{"formula": "Cu3TiO4", "sg": "P2/m", "xc": "derived from Berry phases for the Born charges (r²SCAN+U)", "largest principal Born charge of Ti [e]": 7.59}